DFT results

DFT-r2SCAN run on Ti2RhPdGa2 in P-6m2 finished: ρ_calc = 8.352 g/cm^3, average nearest-neighbor distance = 2.540 angstrom, lattice parameter along the a axis = 4.408 angstrom, c = 5.251 angstrom, Rh-site bond length averaged over the 11 nearest neighbours = 2.722 angstrom
DFT-r2SCAN run on K2AuF in R-3m finished: ρ_calc = 4.692 g/cm^3, average nearest-neighbor distance = 2.864 angstrom, lattice parameter along the a axis = 4.043 angstrom, c = 22.06 angstrom, K-site bond length averaged over the 3 nearest neighbours = 2.740 angstrom
DFT-r2SCAN run on RaPdBr6 in R-3m finished: ρ_calc = 5.326 g/cm^3, average nearest-neighbor distance = 2.614 angstrom, lattice parameter along the a axis = 10.20 angstrom, c = 8.435 angstrom, first-shell ⟨d⟩ at the Br site = 2.498 angstrom
DFT-r2SCAN run on NaGaH4 in F-43m finished: ρ_calc = 1.974 g/cm^3, average nearest-neighbor distance = 1.782 angstrom, lattice parameter along the a axis = 6.879 angstrom, Na-site bond length averaged over the 12 nearest neighbours = 2.839 angstrom
DFT-r2SCAN run on hexagonal NbSi2 finished: ρ_calc = 5.667 g/cm^3, average nearest-neighbor distance = 2.576 angstrom, lattice parameter along the a axis = 4.796 angstrom, c = 6.579 angstrom, Nb-site bond length averaged over the 10 nearest neighbours = 2.707 angstrom [lab value: density 5.7 g/cm³ (hexagonal, 298 K), a = 4.797, c = 6.592 Å (CrSi2 type)]
DFT-r2SCAN run on Hf3ZrGa2C2 in P3m1 finished: ρ_calc = 9.996 g/cm^3, average nearest-neighbor distance = 2.437 angstrom, lattice parameter along the a axis = 3.292 angstrom, c = 13.99 angstrom, Ga-site bond length averaged over the 12 nearest neighbours = 3.117 angstrom
DFT-r2SCAN run on BaPdO3 in P6322 finished: ρ_calc = 5.675 g/cm^3, average nearest-neighbor distance = 2.152 angstrom, lattice parameter along the a axis = 6.023 angstrom, c = 5.435 angstrom, Ba-site bond length averaged over the 6 nearest neighbours = 2.677 angstrom
DFT-r2SCAN run on La6Zn3Cd in Amm2 finished: ρ_calc = 6.421 g/cm^3, average nearest-neighbor distance = 3.238 angstrom, lattice parameter along the a axis = 5.449 angstrom, unit cell dimension b = 5.449 angstrom, c = 19.89 angstrom, average nearest-neighbor distance around Zn (CN = 8) = 3.256 angstrom
DFT-r2SCAN run on BaSnF6 in Fm-3m, -1.6% biaxial strain in the (001) plane finished: ρ_calc = 3.338 g/cm^3, average nearest-neighbor distance = 2.034 angstrom, shortest bond length from Ba to its first coordination sphere = 2.527 angstrom, longest center-to-vertex distance in the Ba coordination polyhedron = 2.600 angstrom, perpendicular strain ε_⊥ along the (001) normal = 0.274 %
DFT-HSE06 run on Mg4Hg2Te3S3 in P1 finished: ρ_calc = 4.728 g/cm^3, average nearest-neighbor distance = 2.555 angstrom, lattice parameter along the a axis = 7.479 angstrom, unit cell dimension b = 7.489 angstrom, c = 7.494 angstrom, average nearest-neighbor distance around Te (CN = 4) = 2.783 angstrom
DFT-r2SCAN run on Li2CdSnTe4 in I-42m finished: ρ_calc = 4.753 g/cm^3, average nearest-neighbor distance = 2.760 angstrom, lattice parameter along the a axis = 6.390 angstrom, Li-site bond length averaged over the 4 nearest neighbours = 2.741 angstrom
DFT-r2SCAN run on In2Ga3BN6 in Pmm2 finished: ρ_calc = 6.374 g/cm^3, average nearest-neighbor distance = 1.936 angstrom, lattice parameter along the a axis = 3.151 angstrom, unit cell dimension b = 3.152 angstrom, c = 14.00 angstrom, N-site bond length averaged over the 4 nearest neighbours = 1.968 angstrom